First-principles data

formula & symmetry & system & theory & remark & result \\
\hline
tetragonal Co2HfSi2 & I4/mmm, tetragonal & Ga_Co, 1 in 10 & PET-OMat-S (machine-learned potential) & - & energy of substitution 1.89 eV \\
NbCr2Se6 & - & neutral V_Se (next to 2 Cr and 1 Nb) in a sheet, 27-atom cell & mBEEF & doubtful & total magnetic moment per cell 16.63 Bohr magnetons \\
rhombohedral Cd3InAlO6 & R3m, rhombohedral & neutral V_Cd (site 3 of 3), 33-atom cell, from the pure elements & DFT (PBEsol) & - & ΔE_f 5.05 eV \\
rhombohedral TaNb5C3 & R3, rhombohedral & - & HSE06 hybrid DFT & - & density of electronic states g(E) within roughly 0.4 eV on either side of the Fermi level 0.259 states/eV per atom \\
orthorhombic Sr2Rh5Ge4 & Fmmm, orthorhombic & neutral V_Rh (site 3 of 3), 33-atom cell, from the pure elements & MACE-MPA-0 (machine-learned potential) & - & ΔE_f 1.31 eV \\
CuI3 & P-1 & neutral I vacancy (site 2 of 3), 32-atom cell & r2SCAN+D3(BJ)-ATM & - & density of electronic states g(E) within roughly 0.4 eV on either side of the Fermi level 0.570 states/eV per atom \\
trigonal CsSrBiBr6 & P312, trigonal & - & PET-OMAD-S+D3(BJ) (machine-learned potential) & doubtful: it relaxed to a cell whose proportions differ from the given one's by over 8% & formation energy -1.69 eV per atom \\
rhombohedral Al7P4As2Sb & R3m, rhombohedral & neutral V_P (site 3 of 4), 56-atom cell & DFT (PBEsol) & doubtful & total magnetic moment per cell 0.329 Bohr magnetons; largest atomic spin magnetic moment 0.036 Bohr magnetons \\
(010) orthorhombic Ca3Pd2Au surface & Cmmm, orthorhombic & 22.2 Å film & DFT (PBEsol) & - & density of electronic states g(E) within roughly 0.2 eV on either side of the Fermi level 0.363 states/eV per atom \\
PbTi3O7 & P21/m & Zr substituting for Ti (site 3 of 3), 1 in 12 & RS-DDH & - & theoretical maximum gap around the Fermi energy 3.477 eV; theoretical energy of the lowest unoccupied state relative to the highest occupied state 3.477 eV \\
orthorhombic PtSi & - & In_Pt, 1 in 16 & DFT (PBEsol) & doubtful & energy of substitution 3.57 eV \\
orthorhombic TaNi5 & Cmmm, orthorhombic & - & DFT (PBEsol) & - & formation energy -0.25 eV per atom \\
orthorhombic Cd4SSe3 & Amm2, orthorhombic & neutral S_Se (site 1 of 2), 32-atom cell, from the pure elements & MACE-MPA-0 (machine-learned potential) & - & ΔE_f 0.01 eV \\
tetragonal WPt14Pd & P4/mmm, tetragonal & neutral W_Pt (site 2 of 5), 32-atom cell, from the pure elements & DFT (PBEsol) & - & ΔE_f -0.30 eV \\
LuLi3Ag2 & C2/m & - & SOGGA & - & density of electronic states g(E) within roughly 0.4 eV on either side of the Fermi level 0.524 states/eV per atom \\
monoclinic Ge3Sb2SeTe5 & Cm, monoclinic & - & rVV10 & doubtful & density of electronic states g(E) within roughly 0.4 eV on either side of the Fermi level 0.275 states/eV per atom \\